First-principles data

InGa2AlAs4 (Cm) / DFT-PBE / average distance from the As site to its 4 nearest neighbors: 2.536 angstrom